Computed values

When a neutral Li monovacancy (6-fold site) in Li2ZrWO6 (R3) (supercell size: 40 atoms) is calculated with DFT (PBEsol), the calculated largest energy gap near the Fermi level is 3.098 eV and the calculated E_gap (HOMO-LUMO) is 0.000 eV.